{"formula": "V_O in an Mo(110)/a-Al2O3/Mo(110) stack with 6.2 extra O atoms per nm²", "case": "7.5 Å from the electrode's outer plane at interface 2, in the amorphous Al2O3, at a site bonded to 3 Al, 8.9×10¹³ per cm²", "xc": "r²SCAN", "remark": "one site in one model", "q at E_F of the electrode [e]": 2, "defect-induced gain in Bader electrons of the electrode": 0.95, "shortest Al-Al distance across the vacancy [Å]": 3.14}
{"formula": "Ta(CH3)2NCl2* + H* → Ta(CH3)NCl2* + CH4* on the N-terminated ε-TaN(10-11) surface", "xc": "RPBE//rev-vdW-DF2", "remark": "this method puts whole depositions too far uphill", "ΔE of reaction with adsorbates at infinite separation [eV]": -0.42}
{"formula": "MgO", "sg": "Fm-3m", "case": "Co on Mg's site, neutral, 3 unpaired electrons, 1e20 defects/cm³", "xc": "r2SCAN + T-matrix and Boltzmann transport", "remark": "this method missed its lab check; leaves out scattering by the defect's spin or reorientation", "lattice thermal conductivity suppression (1 − κ_L/κ_L,0) at room temperature [%]": 15, "additional thermal resistivity at room temperature [m K/kW]": 3.3}
{"formula": "Ta", "sg": "Im-3m", "case": "in uniaxial strain normal to (100), lateral lattice held", "xc": "r²SCAN", "volumetric strain at a tensile strain of 18% [%]": 18.0}
{"formula": "wurtzite AlN", "sg": "P63mc", "case": "interstitial H next to interstitial H, charge -1, spin 1/2, about C3v symmetry, nucleus: H with 3 Al at 2.00 to 2.01 Å, 3 N at 2.14 Å and 1 H at 2.22 Å, part of the defect and with the most spin", "xc": "HSE", "remark": "this charge is never the stable one", "¹H HFC A_xx (principal value of smallest magnitude) [MHz]": 1089, "¹H principal hyperfine coupling constant (intermediate in magnitude) [MHz]": 1089, "largest-magnitude principal value of the ¹H hyperfine tensor [MHz]": 1094}
{"formula": "non-crystalline In–Ga–Zn oxide with [In]:[Ga]:[Zn] = 5:1:6", "case": "O atom (bonded to 2 In, 1 Ga and 1 Zn; 2.22 Å from the defect) at interstitial H (charge -1; as a hydroxyl; nearest metals Zn at 2.4 Å, Zn at 2.5 Å, In at 2.6 Å, In at 2.6 Å and In at 3.1 Å)", "xc": "LAK on r2SCAN geometries", "remark": "such values missed their lab check; a learned potential made the glass; it may ionize in a larger cell; metals trap two of the electrons, and in HSE06 such forms are almost never as stable as charge +1; includes a lasting rearrangement of the glass", "¹⁷O quadrupolar coupling constant C_Q [MHz]": 2.67}
{"formula": "reaction Al(C2H5)3* → Al(C2H5)2* + C2H5* on Al/Ni-terminated NiAl(110) precovered with 6.4 Cl per nm²", "case": "0.94 nm² cell", "xc": "harmonic transition-state theory on RPBE//rev-vdW-DF2", "remark": "the layer rearranges into a higher form than its reference, and a lower one may exist; the search may have missed a lower arrangement of the layer; may be too fast, as any rise to the separated fragments isn't counted", "log10 γ (reaction probability per gas-phase collision with the surface, no blocking by the layer, 300 °C)": -20.6}
{"formula": "bare Ru(0001) surface", "case": "(cyclopentadienyl)tris(dimethylamido)hafnium adsorbed on a full inhibitor layer of hexafluoroacetylacetone (enol) (bound by Hhfac → C5HO2F6* + ½ H2; 2.5 per nm²), less one molecule per cell,, 1.57 nm² cell, gas at 10 Pa", "xc": "transition-state theory on optB88-vdW//r2SCAN+rVV10", "remark": "not checked against measurements; with estimated vibrations", "log10 θ_eq of the intact molecule at 250 °C, neglecting reactions": 0.0}
{"formula": "La-doped polar orthorhombic Hf0.5Zr0.5O2 (Pca2₁) with La on 6.25% of cation sites and charge-compensating vacancies on 1.56% of O sites", "case": "(001) film at -3% biaxial strain, one quasi-random Hf15Zr15La2O63 cell, lowest unconstrained path found for polarization reversal in 32 formula units", "xc": "r2SCAN+rVV10", "remark": "not checked against measurements; the path passes a structure below both polar states", "polarisation switching barrier [meV per formula unit]": 23.6}
{"formula": "underdense amorphous InGaZnO4 of density 5.53 g/cm³", "case": "O atom (bonded to 2 In and 1 Ga; to 2 In, 1 Ga and 1 Zn without the defect; 3.00 Å from the defect) at interstitial H (charge +1; as a hydroxyl; nearest metals In at 2.6 Å, In at 2.7 Å, Zn at 2.8 Å, Zn at 3.0 Å and In at 3.1 Å)", "xc": "r²SCAN", "remark": "such values missed their lab check; a learned potential made the glass", "¹⁷O quadrupolar coupling constant C_Q [MHz]": 6.24, "asymmetry η_Q of the quadrupole coupling tensor": 0.10}
{"formula": "ring cleavage of surface-bound cyclo[CCH(O)CH2CH2CCHCHCH] to give the open-chain species CCHCHCHCCH2CH2CHO* on Rh(111)", "xc": "r2SCAN+rVV10//rev-vdW-DF2", "remark": "the same calculation in rev-vdW-DF2 missed its lab check; the slab's lower magnetic state isn't used", "activation energy from the adsorbed reactant [eV]": 0.76}
{"formula": "the gas-phase reaction Nb(NMe2)5 + H2O → Nb(NMe2)4(OH) + HNMe2", "xc": "r2SCAN-D4//PBE0-D3(BJ)", "remark": "not checked against measurements", "molar enthalpy of reaction, Δ_rH_m, at 298 K [kJ/mol]": -48.6}
{"formula": "parallel-stacked bilayer WS2 in AbA BcB registry", "case": "under a vertical pressure of 2 GPa, sites lettered from the bottom, anions in capitals", "xc": "optB86b-vdW", "remark": "not checked against measurements", "electrostatic potential difference (vacuum above minus vacuum below) [mV]": -86.6, "rigid-layer shear mode frequency [cm^-1]": 22.8, "interlayer breathing mode frequency in the rigid-layer approximation [cm^-1]": 39.2, "energy splitting of the two highest occupied bands at K [meV]": 99, "atom-averaged electrostatic potential of the upper layer minus that of the lower layer [mV]": -85.1}
{"formula": "the gas-phase reaction [RuCp(CO)2]2 → 2 RuCp(CO)2", "xc": "CCSD(T)//PBE0-D3(BJ)", "remark": "not checked against measurements", "ΔH_diss(298 K) [kJ/mol]": 231.9}
{"formula": "amorphous Si3N4 with 4.3 NH2 and 4.3 NH per nm²", "case": "reaction C2F3O2* + H2O → CF3COOH + OH* at a full inhibitor layer of CF3COOH (bound by CF3COOH + NH2* → C2O2F3* + NH3; 3.4 per nm²), 1.16 nm² cell, gas at 10 Pa", "xc": "transition-state theory on HSE06-D3(BJ)//r2SCAN+rVV10", "remark": "r2SCAN+rVV10 missed its lab check on layers' densities and losses; a higher saddle may lie on the way; its edge-sharing tetrahedra may be unusually reactive; one patch of a glass that a learned potential made; the slab has a lower form", "E_a(from adsorbed state, 250 °C) in the Arrhenius rate law [eV]": 0.80, "decadic logarithm of the rate coefficient in s⁻¹ for reaction out of the adsorbed state at 250 °C": 3.1, "log10 of the reverse rate constant in s⁻¹ at 250 °C": 1.3, "log10 of the reactive uptake coefficient at 250 °C": -7.6}
{"formula": "4H-silicon carbide", "case": "defect pair of a C-on-Si antisite and As replacing Si, 4H polytype, charge +1, C1 symmetry, local vibrational mode: the 5th highest of 6 found about its light atoms, mainly a stretch of C-C, in a phonon gap", "xc": "r²SCAN", "remark": "the defect has a further local mode, which wasn't calculated", "proportion of the vibrational mode's kinetic energy localised on one carbon atom 1.69 Å from the defect's carbon": 0.45, "proportion of the vibrational mode's kinetic energy localised on the carbon of the defect": 0.12, "kinetic-energy fraction of the mode carried by the higher-contributing of 2 C atoms 1.67 Å from the defect's C": 0.07, "kinetic energy distribution (KED) fraction of the mode for C at 1.67 Å from the defect C (lower-share atom of 2)": 0.07, "proportion of the vibrational mode's kinetic energy localised on one carbon atom 1.68 Å from the defect's carbon": 0.03}
{"formula": "amorphous SiO2 with 4.1 Si-CH3 per nm²", "case": "C atom (in a molecule with no bond to the surface; bonded to H, 2 C and Zr; one of 5 alike) of intact adsorbed ZrCp(NMe2)3, coverage 0.69 per nm²", "xc": "r2SCAN ΔSCF on r2SCAN+rVV10 geometries", "remark": "its lab check passed, but had no case like this; one small patch, and a learned potential made the glass", "C 1s BE (vs. E_vac of the adsorbate-free surface, one-point calibration to experiment) [eV]": 289.00}
{"formula": "bare Mo(110)", "case": "reaction MoO2Cl2 → MoO2Cl* + Cl* at a full inhibitor layer of ethanethiol (bound by EtSH → C2H5S* + ½ H2; 5.9 per nm²), less one molecule per cell,, 1.54 nm² cell", "xc": "r2SCAN+rVV10", "remark": "not checked against measurements; from a constrained structure, not a true saddle; the top may be a constrained point on the way into the layer", "apparent activation energy relative to the separated reactants [eV]": -1.24}
{"formula": "isolated neutral Be–Ne atom pair", "case": "lowest electronic state found, classical scattering by the repulsive part of the potential, by centre-of-mass energy", "xc": "scalar-relativistic PBE0", "remark": "not checked against measurements", "diffusion cross section at 100 eV [Å²]": 1.24, "diffusion cross section at 300 eV [Å²]": 0.606, "diffusion cross section at 1000 eV [Å²]": 0.199, "diffusion cross section at 3000 eV [Å²]": 0.0627}
{"formula": "non-crystalline In–Ga–Zn oxide with [In]:[Ga]:[Zn] = 1:3:2", "case": "Ga atom (bonded to 4 O; to 5 O without the defect; 3.41 Å from the defect) at interstitial H (charge -1; as a hydroxyl; nearest metals Ga at 2.4 Å, Zn at 2.5 Å, In at 3.1 Å, Ga at 3.4 Å and Zn at 3.7 Å)", "xc": "LAK on r2SCAN geometries", "remark": "such values missed their lab check; a learned potential made the glass; it may ionize in a larger cell; metals trap two of the electrons, and in HSE06 such forms are almost never as stable as charge +1", "⁷¹Ga QCC (C_Q) [MHz]": -20.1}
{"formula": "interstitial fluorine in amorphous indium gallium zinc oxide (In:Ga:Zn = 3:2:1)", "case": "at a site where it rests at charge -1 as a fluoride ion, with F bonded to Ga at 2.04 Å, In at 2.21 Å, Fermi level at the conduction band minimum, against ½F2", "xc": "DD-PBE0", "remark": "a learned potential made the glass; not checked against measurements; one site in one model", "E_f (q = -1) [eV]": -3.38}
{"formula": "Cp adsorbed on Ir(111)", "xc": "r2SCAN+rVV10//rev-vdW-DF2", "remark": "the same calculation in rev-vdW-DF2 missed its lab check", "ΔE_f [CH4(g)/H2(g) reference] [eV]": 4.05}
{"formula": "B3-type GaN with B at 25% cation-site occupancy", "case": "stress-free, one quasi-random Ga36B12N48 cell", "xc": "r2SCAN+rVV10", "average volume per cation [Å3]": 19.57}
{"formula": "oxygen vacancy in amorphous In–Ga–Zn–O (In:Ga:Zn = 1:1:4)", "case": "mean over O sites bonded to 1 In + 2 Zn", "xc": "r²SCAN", "remark": "a learned potential made the glass; not checked against measurements", "energy offset from the mean O site, q = +2 [eV]": -0.13}